[rev-vdW-DF2] In3B2PAs4 (Imm2), (010) surface plane, 7.6 Å thick film: density of states within about 0.2 eV of the Fermi energy = 0.172 states/eV per atom
[PBEsol] WTaSi (Ima2), (010) surface plane, 6.0 Å thick film: specific surface energy = 3.29 J m⁻²
[PBEsol] ilmenite-type MnNaCl3, Fe replacing Mn, on 1 of 6 sublattice sites: energy of substitution = 1.27 eV
[MS-B86bl] Ni3PtZr2Si4 (P-4m2): density of states within about 0.4 eV of the Fermi energy = 0.450 states/eV per atom
[LDA] B-Nb2O5, Zn replacing Nb, on 1 of 8 sublattice sites: theoretical maximum gap around the Fermi energy = 1.618 eV, theoretical highest occupied to lowest unoccupied eigenvalue gap = 0.069 eV; vs experiment: undoped Nb2O5 (amorphous): band gap 3.4 eV
[HSE06] InWO4 (C2/m): theoretical energy gap = 1.87 eV
[PBEsol+DMFT] C15 LaCo2 (Fd-3m): largest long-lived d-shell local moment in the paramagnetic state = 0.489 Bohr magnetons, largest instantaneous d-electron local moment = 1.530 Bohr magnetons, ratio of the quasiparticle effective mass to the band mass = 1.864
[PBEsol+D3] Li2BF5 (Fddd), Ge replacing B, on 1 of 4 sublattice sites: total magnetic moment per cell = 1 Bohr magnetons, maximum local spin moment = 0.248 Bohr magnetons
[PET-OMat-S (machine-learned potential)] Pd5Cu4 (I4/mmm), (101) surface, 10.1 Å film: specific surface energy = 1.54 J m⁻²
[vdW-DF3-opt2] VNbC (Pnma), (100) surface plane, 15.7 Å thick film: density of states within about 0.2 eV of the Fermi energy = 0.655 states/eV per atom
[r2SCAN+D3(BJ)] WTiMo2S8 (Pmm2), neutral Mo vacancy (site 1 of 2), 24-atom cell, from the pure elements: E_form = 6.93 eV
[HSE06] CuNa4KO2Se (P4/mmm): theoretical maximum gap around the Fermi energy = 2.825 eV, theoretical highest occupied to lowest unoccupied eigenvalue gap = 2.825 eV
[HSE06] TiLi2F6 (P-31m): ΔH_f = -3.40 eV atom⁻¹
[HSE12s] MnAgO4 (P21/c), (010) surface plane, 12.5 Å thick film (remark: doubtful: it includes the strain energy of another functional's geometry): specific surface energy = 0.11 J m⁻²
[HSE06] Mo7W5 (C2/m), Nb replacing W (next to 6 Mo and 2 W), on 1 of 15 sublattice sites (remark: doubtful: it includes the strain energy of another functional's geometry): energy of substitution = -0.43 eV
[rev-vdW-DF2] MoNbSe2Te2 (Cm), free-standing 2D crystal, 1 monolayer: ΔH_f = -0.43 eV atom⁻¹
[r2SCAN] Sr2Ca3Pd2 (P-1): density of states within about 0.4 eV of the Fermi energy = 0.547 states/eV per atom
[PBEsol] CoNiInSb (P21), (100) surface, 14.6 Å film: specific surface energy = 0.76 J m⁻²
[SOGGA] NiPdPtCo (I-4m2), (100) surface plane, 7.5 Å thick film: total magnetic moment per atom = 0.89 μB/atom
[LDA] Al5Mo (C2/c), Y replacing Mo, on 1 of 6 sublattice sites (remark: doubtful: it includes the strain energy of another functional's geometry): energy of substitution = 1.17 eV
[mBEEF] Sr3Sn2O7 (Cmcm), Mn substituting for Sn, 1 in 8: theoretical maximum gap around the Fermi energy = 2.562 eV, theoretical highest occupied to lowest unoccupied eigenvalue gap = 2.562 eV
[r2SCAN] Bi2Ti2O7 (C2/m): effective mass of electrons = 1.07 m₀
[PBEsol] Hf4NbC5 (I4/m), (100) surface, 10.8 Å film: electron work function = 3.70 eV
[HSE06] MoIrAl (Imma): density of states within about 0.2 eV of the Fermi energy = 0.570 states/eV per atom